First-principles data

Calculations on a neutral Mg-on-Ga antisite (3-fold site) in Mg2La3Ga9 (C2/m) (28-atom cell) with DFT-PBEsol yield a density of states within about 0.4 eV of the Fermi energy of 0.399 states/eV per atom.